DFT results

DFT (LDA) predicts that a (11-20)-oriented surface of trigonal CdHg2Te3 (space group #156) (9.2 Å thick film) has an electron affinity of 4.28 eV.

DFT (LDA) predicts that a sheet of PbSnO2 (space group P4mm) (3 layers) (remark: doubtful) has an electron affinity of 5.34 eV.